First-principles data

Task: estimate the DD-PBE0 result for the fluorine-on-oxygen substitutional defect in amorphous indium-gallium-zinc oxide (In:Ga:Zn molar ratio of 4:1:1) (at an O site originally bonded to In at 2.13 Å, In at 2.18 Å, In at 2.26 Å, In at 2.32 Å, Fermi level at the conduction band minimum, against ½F2 and ½O2) (remark: a learned potential made the glass; not checked against measurements; one site in one model; may include the glass's own relaxation).
Answer: E_form, charge state +1 -0.78 eV